DFT results

Crystal	System	Theory	Result
gaseous SnOF2	name: difluorooxotin	ωB97M-V//ωB97X-D3(BJ)	Sn(5s) character of the attached electron's orbital at the anion's equilibrium geometry 42 %; Sn(5p) character of the attached electron's orbital at the anion's equilibrium geometry 25 %; F(2p) character of the attached electron's orbital at the anion's equilibrium geometry 17 %; O(2p) character of the attached electron's orbital at the anion's equilibrium geometry 11 %; fraction of the relaxed anion's excess-electron orbital outside the occupied free-atom shells 5 %; root-mean-square radius of the excess electron's orbital at the optimized anion geometry 1.8 angstrom
gaseous SnF(OH)3	name: fluorotrihydroxotin	ωB97M-V//ωB97X-D3(BJ)	Sn(5s) character of the attached electron's orbital at the anion's equilibrium geometry 33 %; O(2p) character of the attached electron's orbital at the anion's equilibrium geometry 25 %; Sn(5p) character of the attached electron's orbital at the anion's equilibrium geometry 24 %; F(2p) character of the attached electron's orbital at the anion's equilibrium geometry 9 %; fraction of the relaxed anion's excess-electron orbital outside the occupied free-atom shells 6 %; root-mean-square radius of the excess electron's orbital at the optimized anion geometry 1.9 angstrom
gaseous SnO(OH)2	name: dihydroxooxotin	ωB97M-V//ωB97X-D3(BJ)	Sn(5s) character of the attached electron's orbital at the anion's equilibrium geometry 33 %; O(2p) character of the attached electron's orbital at the anion's equilibrium geometry 30 %; Sn(5p) character of the attached electron's orbital at the anion's equilibrium geometry 28 %; fraction of the relaxed anion's excess-electron orbital outside the occupied free-atom shells 5 %; root-mean-square radius of the excess electron's orbital at the optimized anion geometry 1.9 angstrom